formula, space group, system, theory, result
Pt15Zn4Sb, P4/mmm, -, r2SCAN meta-GGA, shortest Pt–Zn distance 2.73 angstrom; distance between nearest platinum atoms 2.75 angstrom; shortest Pt–Sb distance 2.77 angstrom
monoclinic CdSb2O4, C2/m, -, r²SCAN + spin-orbit coupling, spin splitting of the valence band 0.00 meV; coefficient α of the SOC-induced valence-band spin splitting 0.00 eV Å; conduction band spin-splitting energy 0.00 meV; conduction-band spin-splitting coefficient α 0.00 eV Å
rhombohedral CdHgK2Br6, R3, -, r²SCAN+rVV10 shifted to the HSE06 gap, no(589 nm) 2.18; c-axis refractive index at 589 nm 2.22
monoclinic K2Cu5(OH)4Cl8·2H2O, Pc, -, r2SCAN meta-GGA, bulk modulus B 24 GPa
tetragonal Ag5MgSb, P4/mmm, -, r2SCAN meta-GGA, Fermi-level DOS projected onto Ag 4d orbitals (per eV per Ag atom) 0.058; Fermi-level DOS projected onto Sb 5s orbitals (per eV per Sb atom) 0.037; Fermi-level DOS projected onto Sb 5p orbitals (per eV per Sb atom) 0.97
monoclinic ZnNi3, C2/m, -, r2SCAN meta-GGA, Re εr at 633 nm wavelength -11; imaginary part of the dielectric function at 633 nm 19
Ba2SrCaS4, P2/m, -, r²SCAN+rVV10, pressure derivative of the band gap -39.6 meV/GPa; computed bandgap volume deformation potential αV 2.04 eV; computed aV (lowest direct gap) 2.00 eV; incompressibility K 51.5 GPa
trigonal AgTiB, P-3m1, -, r2SCAN meta-GGA, spectral width of the hyperbolic regime 0.00 eV; mean imaginary dielectric constant ε₂ due to interband transitions at wavelengths of 800 to 2500 nm 58
orthorhombic phosphorus, Pmna, -, r²SCAN+rVV10, P 3p orbital occupancy per atom 3.3; barycentre of the filled part of the P 3p band referenced to the Fermi energy -4.99 eV
KNpI6, C2/m, -, r²SCAN+rVV10, conduction-band effective mass along b 1.1 m0; effective mass of electrons at an angle of 3° to [10−1] 9.9 m0; effective mass of electrons at an angle of 4° to [101] 15 m0
tetragonal LiSiBS4, I-4, -, r2SCAN meta-GGA, me* (∥ ab) 0.58 m0; electron effective mass along c 0.37 m0
tetragonal Al2Ir2NiTi2Mg, P-4m2, 193Ir Mössbauer spectrum, r2SCAN meta-GGA, average Mössbauer isomer shift (IS) referenced to iridium metal 1.20 mm/s
monoclinic CaAsP, Cc, -, r2SCAN meta-GGA, mean Bader effective charge QB of Ca 1.42 e; mean Bader effective charge QB of As -0.58 e; mean Bader effective charge QB of P -0.84 e
rhombohedral Pd3Co2, R-3m, -, r2SCAN meta-GGA, intensity reflection coefficient at 450 nm 63 %; intensity reflection coefficient at 550 nm 70 %; intensity reflection coefficient at 633 nm 73 %; intensity reflection coefficient at 650 nm 73 %
RaZnOS, Cmcm, -, HSE06 hybrid DFT, computed energy band gap 3.30 eV
monoclinic C4H12Br4PtS2, P2_1/c, -, r²SCAN + spin-orbit coupling, spin splitting of the valence band 0.00 meV; coefficient α of the SOC-induced valence-band spin splitting 0.00 eV Å; conduction band spin-splitting energy 0.00 meV; conduction-band spin-splitting coefficient α 0.00 eV Å